K2NaAu3C6 (space group C2/m, #12) | hybrid DFT (HSE06) (remark: doubtful: it includes the strain energy of another functional's geometry) | energy of mixing from NaAuC2 and KAuC2 in the P4/mmm structure 12.13 meV/atom